Simulation summary

At the PBE level, tetragonal RuOs4Ir4 (#139) shows a B0 of 364 GPa.

At the HSE06 level, trigonal BaAs2O6 (#162) shows a computed electronic band gap of 5.53 eV.